Calculated properties

formula  symmetry  method  mean plasma frequency [eV]
hexagonal Y$_2$NaS$_3$  P6$_3$/mmc  r²SCAN, from the Fermi surface  2.58
tetragonal Ta$_3$Ge$_2$  P4/mbm  r²SCAN, from the Fermi surface  3.90
orthorhombic MgLaSb$_2$  Pbcm  r²SCAN, from the Fermi surface  3.03
rhombohedral PtK$_4$  R$\bar{3}$m  r²SCAN+rVV10, from the Fermi surface  1.93
Sb2O3F3  R32  r²SCAN+rVV10, from the Fermi surface  2.33
orthorhombic MoTiN$_2$  Pmmn  r²SCAN, from the Fermi surface  2.29
cubic HgCu  Pm$\bar{3}$m  r²SCAN+rVV10, from the Fermi surface  9.30
hexagonal Os$_2$Th  P6$_3$/mmc  r²SCAN, from the Fermi surface  1.77
Zn2GaAl  P4/mmm  r²SCAN, from the Fermi surface  11.68
CuMg2Se6  Pnnm  r²SCAN+rVV10, from the Fermi surface  1.98
hexagonal V$_3$Ta$_2$Si  P6$_3$/mmc  r²SCAN, from the Fermi surface  3.45
orthorhombic Ta$_3$RuSe$_8$  Imm2  r²SCAN, from the Fermi surface  2.10
cubic Nb$_2$O$_3$F$_3$  I2$_1$3  r²SCAN+rVV10, from the Fermi surface  2.25
orthorhombic OsW  Pmma  r²SCAN, from the Fermi surface  6.36
trigonal BaK$_4$Cs  P$\bar{3}$m1  r²SCAN, from the Fermi surface  3.03
Ga2SnBi2  I4/mmm  r²SCAN+rVV10, from the Fermi surface  7.65